Crystal & Symmetry & Theory & Density of states within about 0.4 eV of the Fermi level [states/eV per atom] \\
\hline
N2 Nb1 Ta1 & P-6m2 & r2SCAN+SOC & 0.165 \\